DFT results

HSE06-D3(BJ)//r2SCAN+rVV10 predicts that the reaction Ga* + iPrOH(g) → Ga(OiPr)* + H* (on O) at a top Ga atom (originally bonded to 3 O) on bare β-Ga2O3(010) (1.37 nm² cell) (remark: not checked against measurements; a state may be metastable; the surface is metastable, as it has a lower form) has a reaction energy of ligand uptake of -3.26 eV.
ωB97M-V//r2SCAN+rVV10 gives the reaction Zr* + F* + H2O(g) → Zr(OH)* + HF(g) at a top Zr atom (originally bonded to 6 F) on (100) crystal plane of beta-phase ZrF4, as a surface (1.54 nm² surface cell) (remark: not checked against measurements) a reaction energy of ligand uptake of 0.25 eV.
rev-vdW-DF2//r2SCAN+rVV10 gives the reaction Al(tfac)2* + F* + Htfac(g) → Al(tfac)3* + HF(g) (tfac = trifluoroacetylacetonate) at a top Al atom (originally bonded to 6 F) on α-AlF3(01-12) at its sixfold site (1.92 nm² cell) (remark: not checked against measurements; a state may be metastable) a reaction energy of ligand uptake of 1.68 eV.
r2SCAN+rVV10 predicts that the reaction Zr* + F* + CH3SH(g) → Zr(SCH3)* + HF(g) at a top Zr atom (originally bonded to 6 F; already out on the surface, 6.4 Å from its lattice site) on ZrO2(-111) (monoclinic, fluorinated surface, 18.0 F/nm²) (after surface restructuring, in a cell of 1.33 nm²) (remark: not checked against measurements; the surface has many rebuilt forms, and lower ones may exist; the surface is metastable, as it has a lower form) has a reaction energy of ligand uptake of 0.74 eV.
RPBE//r2SCAN+rVV10 predicts that the reaction SrI* + F* + SiI4(g) → SrI2* + SiFI3(g) at a top Sr atom (originally bonded to 7 F) on SrF2(111) (1.29 nm² cell) (remark: not checked against measurements; a state may be metastable) has a reaction energy of ligand uptake of -0.22 eV.
RPBE//r2SCAN+rVV10 predicts that the reaction Ga(OCH3)2* + F* + Si(CH3)3(OCH3)(g) → Ga(OCH3)3* + SiF(CH3)3(g) at the added Ga atom (originally bonded to 6 F) on GaF3(01-12) with a single extra GaF3 formula unit (2.01 nm² surface cell) (remark: not checked against measurements) has a reaction energy of ligand uptake of -0.40 eV.
ωB97M-V//r2SCAN+rVV10 predicts that the reaction Sc(NMe2)2* + F* + Ga(NMe2)3(g) → Sc(NMe2)3* + GaF(NMe2)2(g) at a top Sc atom (originally bonded to 6 F) on ScF3(100) surface at a six-coordinate site (1.62 nm² surface cell) (remark: not checked against measurements; a state may be metastable) has a reaction energy of ligand uptake of 1.56 eV.
r2SCAN+rVV10 gives the reaction Cu* + Br* + Hhfac(g) → Cu(hfac)* + HBr(g) at a top Cu atom (originally bonded to 3 Br) on (110) CuBr surface (1.78 nm² surface cell) (remark: not checked against measurements; a state may be metastable; the whole slab distorted, so it may not be the real surface) a reaction energy of ligand uptake of 0.77 eV.
rev-vdW-DF2//r2SCAN+rVV10 gives the reaction Pd* + Cl* + Hhfac(g) → Pd(hfac)* + HCl(g) at a top Pd atom (originally bonded to 4 Cl) on α-PdCl2(110) (1.55 nm² surface cell) (remark: not checked against measurements) a reaction energy of ligand uptake of 1.18 eV.
RPBE//r2SCAN+rVV10 gives the reaction Ba(CO)* + CO(g) → Ba(CO)2* at a top Ba atom (originally bonded to 7 F) on (111) BaF2 surface (1.48 nm² surface cell) (remark: not checked against measurements; a state may be metastable) a reaction energy of ligand uptake of 0.25 eV.
rev-vdW-DF2//r2SCAN+rVV10 predicts that the reaction Zn* + THF(g) → Zn(THF)* at a top Zn atom (originally bonded to 5 F) on (110) ZnF2 surface (1.65 nm² surface cell) (remark: not checked against measurements) has a reaction energy of ligand uptake of -1.29 eV.
r2SCAN+rVV10 gives the reaction CoCl2* + pyridine(g) → CoCl2(py)* (py = pyridine) at a top Co atom (originally bonded to 5 O) on CoO (100) surface, no adsorbates (1.42 nm² surface cell) (remark: not checked against measurements) a reaction energy of ligand uptake of -1.34 eV.
rev-vdW-DF2//r2SCAN+rVV10 predicts that the reaction Hf* + F* + Hhfac(g) → Hf(hfac)* + HF(g) at a top Hf atom (originally bonded to 6 F) on (-111) HfF4 surface (1.78 nm² surface cell) (remark: not checked against measurements) has a reaction energy of ligand uptake of -0.32 eV.
ωB97M-V//r2SCAN+rVV10 predicts that the reaction Hf(NH2)* + F* + NH3(g) → Hf(NH2)2* + HF(g) at a top Hf atom (originally bonded to 6 F) on (100) HfF4 surface (1.52 nm² surface cell) (remark: not checked against measurements) has a reaction energy of ligand uptake of 0.86 eV.
RPBE//r2SCAN+rVV10 gives the reaction Ti(tfac)2* + Htfac(g) → Ti(tfac)3* + H* (on O) (tfac = trifluoroacetylacetonate) at a top Ti atom (originally bonded to 5 O) on unmodified anatase TiO2(101) (1.55 nm² surface cell) (remark: not checked against measurements; a state may be metastable; crowded by its periodic images) a reaction energy of ligand uptake of 0.38 eV.
ωB97M-V//r2SCAN+rVV10 predicts that the reaction Ga* + F* + HBr(g) → GaBr* + HF(g) at a top Ga atom (originally bonded to 3 N and 3 F) on GaN(0001), with three F for every four top Ga atoms (1.40 nm² cell) (remark: not checked against measurements; the polar slab has an unscreened field) has a reaction energy of ligand uptake of -0.70 eV.